Simulation summary

an isolated pair of neutral K atoms, lowest electronic state found, relative to the separate atoms by scalar-relativistic ωB97M-V (remark: not checked against measurements) -> E_int at R = 3 Å -0.205 eV, E_int at R = 3.25 Å -0.429 eV
ZrO2/SiO2/Si(001) stack, interface 3, the second interface of SiO2 with ZrO2 by r2SCAN meta-GGA (remark: one small model of the interface; the same calculation in HSE06 missed its lab check) -> valence-band-edge difference, amorphous SiO2 minus amorphous ZrO2 -0.43 eV, conduction band offset (CBO) of amorphous ZrO2 relative to amorphous SiO2, positive if the ZrO2 CBM is higher -1.94 eV
amorphous In-Ga oxide (In:Ga = 3:1), O atom (bonded to 1 In and 2 Ga; 2.72 Å from the defect) at an O vacancy (charge 0; the missing O was bonded to 2 In and 2 Ga; nearest metals Ga at 1.8 Å, In at 1.9 Å, Ga at 2.2 Å, In at 2.7 Å and Ga at 3.3 Å) by r2SCAN meta-GGA (remark: such values missed their lab check; a learned potential made the glass; it may ionize in a larger cell) -> ¹⁷O quadrupolar coupling constant C_Q 4.79 MHz, asymmetry parameter of the nuclear quadrupole interaction 0.24
Ni(PF3)4* → Ni(PF3)3* + PF3* on the Al/Ni-terminated NiAl(110) surface with 12.2 preadsorbed Al atoms/nm², supercell area of 1.64 nm² by r2SCAN+rVV10//rev-vdW-DF2 (remark: the same calculation in rev-vdW-DF2 missed its lab check on clean surfaces' barriers) -> activation barrier relative to the adsorbed reactant 1.21 eV, transition-state energy referenced to the vapour-phase reactant 0.70 eV, difference in gas-referenced transition-state energy between the covered and clean surfaces (covered − clean) -0.31 eV
*TaNBr4 + *H → *TaNBr3 + *HBr step over N-terminated ε-phase TaN(10-11) by optB88-vdW//rev-vdW-DF2 (remark: the same calculation in rev-vdW-DF2 missed its lab check; close to its periodic image, so may depend on the cell's size; the barrier may be far too high, as the path may not begin at the reactant's lowest pose; only an estimate, as no saddle converged) -> E_act vs. separately adsorbed reactants 3.36 eV
bare Mo(110), surface Mo atom (bonded to H and 10 Mo; level with the adsorbate-free surface's top heavy atom; one of 2 alike) beside reacted Mo(C6H6)2 (split into C12H11Mo (on Mo) and H (on Mo)), coverage 0.89 per nm² by r2SCAN ΔSCF on r2SCAN+rVV10 geometries (remark: its lab check passed, but had no case like this; other products may be lower) -> Fermi-referenced Mo 3d5/2 XPS binding energy calibrated to a single measured peak 227.72 eV, Mo 3d5/2 relative binding energy (substrate line set to zero) -0.18 eV, initial-state component of the Mo 3d5/2 binding energy shift with respect to the substrate line -0.10 eV, ΔBE_final(Mo 3d5/2) vs. substrate peak -0.08 eV
amorphous Ga-Zn oxide (Ga:Zn = 1:2), O atom (neighbours Ga at 1.83 Å (which has 4 O), Ga at 1.94 Å (5 O), Zn at 2.05 Å (5 O); H at 2.29 Å; 2.29 Å from the defect) at interstitial H (charge 0; as H on metal; nearest metals Zn at 1.7 Å, Ga at 1.9 Å, Ga at 2.7 Å, Zn at 2.9 Å and Ga at 2.9 Å) by HSE06 on r2SCAN geometries (remark: a learned potential made the glass; the structure isn't a minimum in HSE06; this form is never the stable one in HSE06) -> one-third of the trace of the ¹⁷O hyperfine tensor -28.4 MHz, ¹⁷O hyperfine tensor eigenvalue closest to zero -7.9 MHz, principal value of A(¹⁷O) with the second-largest magnitude -8.0 MHz, principal ¹⁷O hyperfine coupling constant of largest magnitude -69.2 MHz
amorphous Al2O3 on amorphous InGaZnO4, Al atom (bonded to 3 O at 1.72 to 1.77 Å and 1 N at 1.87 Å; bonded to the added N; 0.5 Å into the amorphous Al2O3 from the interface) at an O vacancy with added NH (charge +2; 1.4 Å into the amorphous InGaZnO4 from the interface) in a stack by PBEsol ΔSCF on HSE06 geometries (remark: atoms' shifts narrowly missed their lab check; one small model of the interface; includes a wider rearrangement of the stack; the passivant doesn't stay bonded at the defect; the frozen core made Al's shifts 12% off in test molecules) -> Al 2p BE shift (reference: mean peak position inside the amorphous Al2O3, defect absent) 0.35 eV, ΔE_init(Al 2p) relative to the mean binding energy inside defect-free a-Al2O3 0.53 eV, screening contribution to the Al 2p binding-energy shift with respect to the average inside the a-Al2O3 without the defect -0.18 eV
SiHBr3(ads) → SiHBr2(ads) + Br(ads) on Si-terminated NbSi2(10-12) by rev-vdW-DF2 (remark: a lower path, on which other bonds change too, may exist; further bonds break past the saddle) -> transition-state Si–Br bond length for the bond being broken 2.38 Å, ν‡ (magnitude of the imaginary frequency, fixed slab) 67 cm^-1, Bader charge on the adsorbate in the transition state (net) -0.24 e, zero-point energy contribution to the forward activation barrier -0.02 eV
O vacancy with 2 N in place of 2 O beside it near the interface of amorphous Al2O3 on bixbyite In2O3(001), 0.1 Å deep in a-Al2O3, measured from interface 1 by TASK (remark: one site in one model; a metastable level in HSE06; includes a wider rearrangement of the stack; the same calculation in HSE06 missed its lab check) -> ε(+2/+1) above E_V of bixbyite In2O3 0.71 eV, ε(+1/0) above E_V of bixbyite In2O3 1.07 eV
am-InGaZnO4, O atom (bonded to 1 In, 1 Ga and 2 Zn; 3.35 Å from the defect) at interstitial H (charge +1; as a hydroxyl; nearest metals Ga at 2.4 Å, Zn at 2.6 Å, Ga at 2.6 Å, Ga at 3.1 Å and Zn at 3.1 Å) by HSE06 on r2SCAN geometries (remark: such values missed their lab check; a learned potential made the glass) -> ¹⁷O quadrupolar coupling constant C_Q 3.07 MHz
Ga2O3 in non-crystalline form, one H2 molecule, at rest in the lowest-energy site of one cell, centered 2.35 Å from the nearest atom of the pristine glass, shortest contact H–Ga 2.37 Å by r2SCAN+rVV10 (remark: a learned potential made the glass; bonds of the glass change; for the intact gas, which may also react with the glass) -> sum of the net Bader charges of the molecule's atoms 0.00 e, length of the intramolecular bond (r_intra) 0.748 Å, largest single-atom displacement of the glass network 0.27 Å, glass deformation energy E_def 0.05 eV
dissociation step cyclo[C(CH2CH3)(SiI)CHCHCHCH]_ads → CpEt_ads + SiI_ads on the NiSi(111) slab with Ni and Si in its terminating layer by harmonic transition-state theory on optB88-vdW//rev-vdW-DF2 (remark: the same calculation in rev-vdW-DF2 missed its lab check on barriers) -> 200 °C forward rate constant, log10(k/s⁻¹) 7.5, 300 °C forward rate constant, log10(k/s⁻¹) 8.7, 400 °C forward rate constant, log10(k/s⁻¹) 9.5, common logarithm of the rate constant of the back reaction in s⁻¹ per site, at 300 °C and unit coverages -0.6
β-silicon nitride (P6_3/m), interstitial Ag atom (Ag_i), most stable configuration on the diffusion path by r2SCAN meta-GGA (remark: not checked against measurements) -> Ω_rel for q = +1 with E_F at the valence-band maximum 4.1 Å³, relaxation volume in charge state +1 with the Fermi level at the conduction band minimum 6.5 Å³
adsorbate-free α-Al2O3(0001), ordered monolayer of the sulfonic acid C4H10O3S (R-SO3H → RSO3* + H*, R = butyl, H* on a surface anion), areal density 3.41 nm⁻², 2-molecule supercell by optB88-vdW on rev-vdW-DF2 geometries (remark: not checked against measurements) -> monolayer formation energy per molecule from the uncoated substrate and the vapor (negative values favorable) -3.47 eV
hafnium-doped wurtzite AlN (6.25% of the cation sites) with 2.08% compensating cation vacancies, (0001) film, +1% epitaxial strain, one Al44Hf3N48 SQS supercell by r2SCAN+rVV10 -> mean Bader charge on Al atoms 2.50 e, mean Bader charge on Hf atoms 2.35 e, mean Bader charge on N atoms -2.44 e
first transition state in the aqueous cleavage of the Si-N bond of Si(NH2)2F-N(SiH3)2 (a cluster model of silicon nitride) by acid hydrolysis with H3O⁺, 3 further explicit waters, etchant at 1 mol/L, associative path; at this point: Si-O forms by ωB97M-V/SMD//B3LYP-D4 -> Wiberg bond index of the Si–N bond to the leaving group 0.82, IAO atomic charge at the Si centre 1.87 e, IAO atomic charge on the departing N atom -1.33 e, Wiberg bond order of the Si–O bond being formed 0.06
bare Cu(111), band of the symmetric C-H stretch of CH2 bonded to C and S (one mode per cell) at the reacting site after the step EtSH → SEt* + H* (EtSH dissociates at a bond to H), 0.9 nm² cell by rev-vdW-DF2 (remark: such values missed their lab check in r2SCAN+rVV10; the product may have lower forms) -> harmonic normal-mode frequency 2907 cm^-1
Ge (germanium) (Fd-3m), intrinsic stacking fault on (111), n-type, carrier concentration 10×10²⁰ cm⁻³ by LDA on r2SCAN geometries (remark: not checked against measurements) -> fault energy per unit area 55.0 mJ/m²
gas-phase reaction Pt(CO)3(py) → Pt(CO)3 + pyridine, py: pyridine by PBE0-D3(BJ) (remark: not checked against measurements) -> bond dissociation enthalpy at 298 K 25.6 kJ/mol, entropy change of the reaction at 298 K and 1 bar 138 J/(mol K)
amorphous HfO2 on amorphous Al2O3, O atom (bonded to 1 Al at 1.80 Å and 2 Hf at 2.00 to 2.28 Å; 4.4 Å from the defect's centre; 1.4 Å into the amorphous HfO2 from the interface) at an O vacancy (charge +2; 1.0 Å into the amorphous Al2O3 from the interface) in a stack by HSE06 ΔSCF (remark: atoms' shifts narrowly missed their lab check; one small model of the interface; includes a wider rearrangement of the stack) -> O 1s BE shift (reference: mean peak position inside the amorphous HfO2, defect absent) 0.50 eV
isolated neutral Se–Hg atom pair, lowest electronic state found, relative to the separated-atom limit by scalar-relativistic r2SCAN (remark: not checked against measurements) -> E_int at R = 0.35 Å 9329.1 eV, E_int at R = 0.4 Å 6434.5 eV, E_int at R = 0.45 Å 4544.3 eV, E_int at R = 0.5 Å 3237.3 eV, E_int at R = 0.6 Å 1716.8 eV, E_int at R = 0.7 Å 985.9 eV
monoclinic ZrO2 (P21/c), interstitial H next to interstitial H, charge -1, spin 1/2, about C1 symmetry, nucleus: Zr with 7 O at 2.08 to 2.26 Å, 3.24 Å from the atom with the most spin by PBEsol on HSE06 geometries (remark: hardly checked against measurements for such a metal; this charge is never the stable one; the orbital term is left out, and may be large; the isotropic part lacks core polarization) -> anisotropic component (A∥ − A_iso)/2 of the ⁹¹Zr hyperfine tensor -5.19 MHz
GaN(0001), with H on three in four of the top Ga atoms, band of the Ga-H stretch of GaH bonded to three N (9 modes per cell), 1.0 nm² surface cell by DFT (PBEsol) (remark: not checked against measurements; the slab has an unscreened polarization field; rough, from few k-points) -> sum of the two in-plane components of the infrared intensity per cell 3.4 km/mol